First-principles data

Within HISS, the Ga<sub>2</sub>N<sub>5</sub>Sc<sub>3</sub> (010) surface (space group No. 71) (thickness t = 4.4 Å) is found to have a theoretical direct gap E<sub>g</sub>,dir of 2.992 eV.
A (11-20)-oriented film of silver indium diselenide (thickness t ≈ 9 Å (ordered-cell indices), Te substitution at the outermost Se sites) was studied in HSE06, where its theoretical direct gap E<sub>g</sub>,dir equals 1.452 eV.